First-principles data

We ran PBEsol on a (101) slab of U₂O₂Te (I4/mmm) (thickness t = 3.7 Å) and found that its ⟨d_NN⟩ is 2.335 angstrom, its vertical distance between the film's topmost and bottommost nuclei is 2.125 angstrom and its minimum interatomic distance is 2.164 angstrom.
We ran HISS on Zr₂ZnAl (I4/mmm) and found that its electronic DOS in a window of about ±0.2 eV centered on the Fermi energy is 0.599 states/eV per atom and its mean Fermi velocity ⟨v_F⟩ is 4.287 10⁵ m/s.
We ran mBEEF on a (101) slab of CaSc₄Zn₅ (P4/mmm) (thickness t = 9.9 Å) and found that its work function is 3.50 eV.
When HfNbRh₆ (P4/mmm) is calculated with HSE12s, the electronic DOS in a window of about ±0.4 eV centered on the Fermi energy is 0.454 states/eV per atom.
When Co4P4Te3Se (Pc) is calculated with r2SCAN, the v_t (polycrystal) is 3.787 km/s and the elastic Debye temperature θ_D is 489.0 K.
We ran SOGGA on Al₂GeSe (I4̄2d) and found that its CBM effective mass is 0.32 m_0.
When Li on a lattice site in hexagonal close-packed Ru (1-in-36 replacement) is calculated with r2SCAN, the electronic DOS in a window of about ±0.4 eV centered on the Fermi energy is 0.805 states/eV per atom.
We ran HSE06 on a (001) slab of CaNiGa₂ (Cmcm) (thickness t = 10.3 Å) (remark: doubtful: it includes the strain energy of another functional's geometry) and found that its E_surf is 1.24 J/m^2.